First-principles data

r²SCAN-D4//ωB97X-D3(BJ) run on gas-phase ion-pair formation e⁻ + 1-C6H12 → CH3CH2CHCH2CHCH2⁺ + H⁻ + e⁻, parent molecule: 1-hexene (remark: not checked against measurements) finished: thermochemical threshold at 0 K = 10.02 eV
CCSD(T)//ωB97X-D3(BJ) run on reaction V(NH2)2(g) + e⁻ → V(NH2)⁺(g) + NH2⁻(g) + e⁻ (remark: not checked against measurements) finished: thermochemical threshold at 0 K = 9.74 eV
B2GP-PLYP-D3(BJ)//ωB97X-D3(BJ) run on loss of H⁻ from NH2I on gas-phase electron attachment to leave neutral NHI (remark: not checked against measurements) finished: thermochemical threshold at 0 K = 3.47 eV
r²SCAN-D4//ωB97X-D3(BJ) run on gas-phase ion-pair formation e⁻ + P(tBu)Cl2 → P(tBu)Cl⁺ + Cl⁻ + e⁻ (remark: not checked against measurements) finished: thermochemical threshold at 0 K = 7.66 eV
PBE0-D3(BJ)//ωB97X-D3(BJ) run on the gas-phase dissociative electron attachment e⁻ + Ru(OAc) → Ru + OAc⁻ (remark: not checked against measurements; an atom's spin-orbit lowering may be too small) finished: thermochemical threshold at 0 K = 0.40 eV
ωB97M-V//ωB97X-D3(BJ) run on gas-phase EI fragmentation pathway Te(CF3)2 + e⁻ → [Te(CF3)]⁺ + CF3 + 2e⁻ (remark: not checked against measurements) finished: thermochemical threshold at 0 K = 11.46 eV
B2GP-PLYP-D3(BJ)//ωB97X-D3(BJ) run on loss of O⁻ from RuOCl on gas-phase electron attachment to leave neutral RuCl (remark: not checked against measurements; a ground state's spin is unsure) finished: thermochemical threshold at 0 K = 3.50 eV
PBE0-D3(BJ)//ωB97X-D3(BJ) run on gas-phase dissociative electron attachment e⁻ + Hdmpd → dmpd + H⁻, parent molecule: 2,4-dimethyl-1,3-pentadiene, dmpd: 2,4-dimethylpentadienyl radical (remark: not checked against measurements) finished: thermochemical threshold at 0 K = 2.78 eV
PBE0-D3(BJ)//ωB97X-D3(BJ) run on gas-phase ion-pair formation e⁻ + ZnCl2(OMe2) → ZnCl2⁻ + Me2O⁺ + e⁻ (remark: not checked against measurements) finished: thermochemical threshold at 0 K = 9.14 eV
B2GP-PLYP-D3(BJ)//ωB97X-D3(BJ) run on process e⁻ + WO(NH2) → WO⁻ + NH2 (DEA, gas phase) (remark: not checked against measurements) finished: thermochemical threshold at 0 K = 3.03 eV
ωB97M-V//ωB97X-D3(BJ) run on dissociative electron ionisation of an isolated SnCl4(NH3) molecule giving neutral SnCl3(NH3), Cl⁺ and 2 outgoing electrons (remark: not checked against measurements) finished: thermochemical threshold at 0 K = 16.40 eV
ωB97M-V//ωB97X-D3(BJ) run on gas-phase dissociative ionization e⁻ + AlCl2(hfac) → AlCl2⁺ + hfac + 2 e⁻, hfac: hexafluoroacetylacetonato (remark: not checked against measurements) finished: thermochemical threshold at 0 K = 13.68 eV
r²SCAN-D4//ωB97X-D3(BJ) run on O atom elimination from HONO upon gas-phase electron capture to leave the N(OH)⁻ anion, parent molecule: nitrous acid (remark: not checked against measurements) finished: thermochemical threshold at 0 K = 5.68 eV
B2GP-PLYP-D3(BJ)//ωB97X-D3(BJ) run on formation of the PCl(SH)⁺/Cl⁻ ion pair in electron collisions with free PCl2(SH) molecules (remark: not checked against measurements) finished: thermochemical threshold at 0 K = 7.56 eV
r²SCAN-D4//ωB97X-D3(BJ) run on the gas-phase ion-pair formation e⁻ + IrFCl → IrCl⁺ + F⁻ + e⁻ (remark: not checked against measurements) finished: thermochemical threshold at 0 K = 10.64 eV
r²SCAN-D4//ωB97X-D3(BJ) run on gas-phase dissociative electron attachment e⁻ + PhCOOH → Ph + HOCO⁻, parent molecule: benzoic acid (remark: not checked against measurements) finished: thermochemical threshold at 0 K = 3.08 eV
r²SCAN-D4//ωB97X-D3(BJ) run on F atom elimination from TiHF3 upon gas-phase electron capture to leave the TiHF2⁻ anion (remark: not checked against measurements) finished: thermochemical threshold at 0 K = 5.16 eV
B2GP-PLYP-D3(BJ)//ωB97X-D3(BJ) run on gas-phase ion-pair formation e⁻ + WCp(CO)2(NO) → WCp(CO)2⁺ + NO⁻ + e⁻ (remark: not checked against measurements; a ground state's spin is unsure; spin-contaminated) finished: thermochemical threshold at 0 K = 11.45 eV
ωB97M-V//ωB97X-D3(BJ) run on loss of F⁻ from MoF2Cl2 on gas-phase electron attachment to leave neutral MoFCl2 (remark: not checked against measurements) finished: thermochemical threshold at 0 K = 1.22 eV
r²SCAN-D4//ωB97X-D3(BJ) run on the gas-phase dissociative electron attachment e⁻ + Ru(CO)4(PF3) → Ru(CO)4 + PF3⁻ (remark: not checked against measurements) finished: thermochemical threshold at 0 K = 1.67 eV
B2GP-PLYP-D3(BJ)//ωB97X-D3(BJ) run on the gas-phase dissociative ionization e⁻ + GaMeI2 → GaI2⁺ + CH3 + 2 e⁻ (remark: not checked against measurements) finished: thermochemical threshold at 0 K = 10.23 eV
PBE0-D3(BJ)//ωB97X-D3(BJ) run on process e⁻ + Sc(SH)3 → Sc(SH)2⁻ + SH (DEA, gas phase) (remark: not checked against measurements) finished: thermochemical threshold at 0 K = 2.62 eV
ωB97M-V//ωB97X-D3(BJ) run on gas-phase ion-pair formation e⁻ + PH2(NHtBu) → PH(NHtBu)⁺ + H⁻ + e⁻ (remark: not checked against measurements) finished: thermochemical threshold at 0 K = 9.00 eV
r²SCAN-D4//ωB97X-D3(BJ) run on electron-induced dipolar dissociation (DD) of an isolated Ru(N2) molecule into [N2]⁺ and Ru⁻ (remark: not checked against measurements; an atom's spin-orbit lowering may be too small) finished: thermochemical threshold at 0 K = 15.68 eV
B2GP-PLYP-D3(BJ)//ωB97X-D3(BJ) run on gas-phase dissociative electron attachment e⁻ + GeMe3(NHtBu) → GeMe2(NHtBu) + CH3⁻ (remark: not checked against measurements) finished: thermochemical threshold at 0 K = 3.30 eV
CCSD(T)//ωB97X-D3(BJ) run on gas-phase ion-pair formation e⁻ + GeHMeCl2 → GeHCl2⁻ + CH3⁺ + e⁻ (remark: not checked against measurements) finished: thermochemical threshold at 0 K = 10.22 eV
B2GP-PLYP-D3(BJ)//ωB97X-D3(BJ) run on polar dissociation of an isolated BOI molecule to BO⁻ and I⁺ by electron impact (remark: not checked against measurements) finished: thermochemical threshold at 0 K = 11.41 eV
B2GP-PLYP-D3(BJ)//ωB97X-D3(BJ) run on the gas-phase ion-pair formation e⁻ + CHCl → CH⁺ + Cl⁻ + e⁻ (remark: not checked against measurements; a ground state's spin is unsure) finished: thermochemical threshold at 0 K = 11.19 eV
PBE0-D3(BJ)//ωB97X-D3(BJ) run on gas-phase ion-pair formation e⁻ + Te(NMe2)2 → Te(NMe2)⁺ + NMe2⁻ + e⁻ (remark: not checked against measurements) finished: thermochemical threshold at 0 K = 8.73 eV
PBE0-D3(BJ)//ωB97X-D3(BJ) run on gas-phase dissociative ionization e⁻ + SiMe2Cl2 → SiMeCl2⁺ + CH3 + 2 e⁻ (remark: not checked against measurements) finished: thermochemical threshold at 0 K = 11.16 eV
B2GP-PLYP-D3(BJ)//ωB97X-D3(BJ) run on gas-phase dissociative ionization e⁻ + NiCp(OH) → NiCp⁺ + OH + 2 e⁻ (remark: not checked against measurements) finished: thermochemical threshold at 0 K = 10.88 eV
ωB97M-V//ωB97X-D3(BJ) run on the gas-phase ion-pair formation e⁻ + PH2Ph → PH2⁻ + Ph⁺ + e⁻ (remark: not checked against measurements) finished: thermochemical threshold at 0 K = 10.39 eV